DFT results

Crystal; Case; Theory; Remark; Result
W in place of Hf at the 180° domain wall on (010) in polar orthorhombic (Pca21) Hf0.5Zr0.5O2; with the tetragonal pattern reversed and the polar layers in register, which is locally Pbca, cations ordered in planes that alternate along c, charge +2, defect at (0, 0, 0) of the non-polar parent's cell, one defect per 53 Å² of wall, wall moving with oxygen crossing the cation plane; LDA on r²SCAN+rVV10 geometries; not checked against measurements; barrier for the same area of wall without the defect 0.766 eV
interstitial C near the interface of SiO2 on 4H-SiC(11-20); 0.8 Å into the amorphous SiO2 from interface 1, bonded to 1 C + 1 O at charge +2, bonded to 1 C + 1 O + 1 Si at charge 0; r2SCAN; "one site in one model; the same calculation in HSE06 missed its lab check"; effective correlation energy U (charge +1) -1.30 eV